Calculated properties

## hexagonal GaTe (P6₃/mmc, hexagonal)
LDA results
calculated E_gap (HOMO-LUMO): 0.157 eV

## ZrSn2Se6 (R-3)
rVV10 results
remark: doubtful: it relaxed to a cell whose proportions differ from the given one's by over 8%
C33: 32.59 GPa
C44: 6.60 GPa
ν_H: 0.332